At the HSE level, Ag1 F6 K1 in R-3m, no. 166 shows a calculated band-gap energy of 3.41 eV. According to GGA-PBEsol, O1 Sc6 Sn2 in Fm-3m, no. 225 has a density of states within about 0.2 eV of the Fermi energy of 1.227 states/eV per atom, a polycrystalline shear modulus in the Voigt-Reuss-Hill approximation of 35.36 GPa, a VRH Young's modulus of 93.51 GPa, a stiffness matrix element C11 of 116.9 GPa, a stiffness matrix element C12 of 72.96 GPa and a stiffness matrix element C44 of 48.69 GPa. According to GGA-PBEsol, Br4 Cd1 Li2 in P-42m, no. 111 has a formation enthalpy of -1.35 eV per atom. According to N12, Ag1 Cu1 Ge1 Hg1 Se4 in I-4, no. 82 (+0.5% isotropic strain within the (100) plane) has a cell volume per atom of 24.7 A^3/atom. At the MS1 level, Cd1 Cs2 S2 in Ibam, no. 72 (-1.6% isotropic strain within the (010) plane) shows an elastic strain energy of 2.582 meV atom⁻¹ and an average in-plane stress (tensile positive) of -0.641 GPa. At the GGA-PBEsol level, Ag2HgGeTeSSe2 in P1 shows a polycrystalline shear modulus in the Voigt-Reuss-Hill approximation of 14.06 GPa, a VRH Young's modulus of 38.25 GPa, a maximum phonon frequency at Γ (simulation cell) of 330.6 cm-1, a mixing energy relative to Ag2HgGeS2Se2 and Ag2HgGeTe2Se2 in the C2 structure of 7.511 meV atom⁻¹, a Poisson's ratio νH in the Hill approximation of 0.360 and a longitudinal wave velocity of the polycrystalline aggregate of 3.169 km/s. According to PET-OMat-S (machine-learned potential), Ge2 P1 W6 in P-62m, no. 189 has a lowest zone-center optical phonon frequency (negative if imaginary) of 40.57 cm-1. At the GGA-PBEsol level, Ir1 Nb7 in I4/mmm, no. 139 (remark: without LO-TO splitting) shows a highest phonon wavenumber at q = 0 (without LO–TO splitting) of 248 cm-1. According to MACE-MPA-0 (machine-learned potential), Sc3CuAl3Si2 in P-62m has a stiffness matrix element C44 of 87.17 GPa, a Poisson's ratio νH in the Hill approximation of 0.236, a longitudinal wave velocity of the polycrystalline aggregate of 7.125 km/s, a shear sound speed (polycrystalline) of 4.189 km/s and a ΘD (elastic) of 540.7 K. According to r²SCAN, Al1 K3 P2 in Ibam, no. 72 has a harmonic mean of the directional hole effective masses of 1.102 m₀. According to BEEF-vdW, Ga1 Ir2 Ti1 in P4/mmm, no. 123 has a formation enthalpy of -0.68 eV per atom. At the r2SCAN+D3(BJ)-ATM level, As2 O6 Sr1 in C2/m, no. 12 (lattice parameters set to SrV2O6 values) shows a lowest zone-center optical phonon frequency (negative if imaginary) of 78.96 cm-1, a direction-averaged optical dielectric constant of 3.539 and a mean long-wavelength refractive index of 1.881. At the GGA-PBEsol level, HfTiPd2W2 in Imm2 (+0.75% uniaxial strain along [010]) shows a density of states within about 0.2 eV of the Fermi energy of 1.074 states/eV per atom, an elastic strain energy of 0.934 meV atom⁻¹ and a longitudinal stress in uniaxial tension (+) or compression (−) of 2.004 GPa. At the r²SCAN level, InAlSb2 in P-4m2 (-1.6% biaxial strain in the (001) plane) (remark: without LO-TO splitting) shows a highest phonon wavenumber at q = 0 (without LO–TO splitting) of 331 cm-1. According to rev-vdW-DF2, Al1 Bi1 La1 O6 Ru1 in R3, no. 146 has a density of states within about 0.2 eV of the Fermi energy of 0.460 states/eV per atom, a spin polarisation in the vicinity of the Fermi level of -87.00 % and a largest local spin magnetic moment μ_spin of 0.733 μ_B. According to HSE, Mo1 V4 in R-3m, no. 166 (pressure: 8 GPa) has a density of states within about 0.2 eV of the Fermi energy of 0.956 states/eV per atom.